Task: estimate the r²SCAN+rVV10 result for PtGeO4 (space group C2/m).
Answer: C11 75.4 GPa, C12 53.6 GPa, C13 95.3 GPa, C22 386 GPa, C23 71.2 GPa and C33 280 GPa

Task: estimate the r²SCAN result for CGd2O7Si (space group P-1).
Answer: C44 37.1 GPa, C55 65.7 GPa, C66 49.7 GPa, C14 10.9 GPa, C15 -2.2 GPa and C16 -2.2 GPa

Q: What does r²SCAN give for LiSrRhF6 (space group P312)?
A: The C11 is 87.2 GPa, the C12 is 45.5 GPa, the C13 is 51.8 GPa, the C33 is 89.1 GPa, the C44 is 38.1 GPa and the C15 is 13.3 GPa.

Task: estimate the r²SCAN result for HKO5Si2 (space group Pnma).
Answer: C44 36.6 GPa, C55 30.6 GPa and C66 17.2 GPa

Task: estimate the r²SCAN result for AlEr (space group Pbcm).
Answer: C44 46.7 GPa, C55 36.8 GPa and C66 57.7 GPa

Q: What does r²SCAN give for CuCoZrS4 (space group Imma)?
A: The C11 is 170 GPa, the C12 is 56.6 GPa, the C13 is 71.5 GPa, the C22 is 168 GPa, the C23 is 77.6 GPa and the C33 is 134 GPa.

Q: What does r²SCAN give for GeVZr (space group P4/nmm)?
A: The C11 is 189 GPa, the C12 is 136 GPa, the C13 is 73.1 GPa, the C33 is 300 GPa, the C44 is 101 GPa and the C66 is 150 GPa.

Task: estimate the r²SCAN+rVV10 result for AuBi3 (space group P21/m).
Answer: C11 54.4 GPa, C12 43.2 GPa, C13 48.2 GPa, C22 74.9 GPa, C23 49.0 GPa and C33 65.4 GPa